DFT results

At the LDA level, CsRb2KS2 (space group P-4m2) (remark: doubtful: it includes the strain energy of another functional's geometry) shows an energy relative to the composition-weighted average of Rb3KS2 and Cs3KS2 in their P-4m2 forms of 1.988 meV per atom.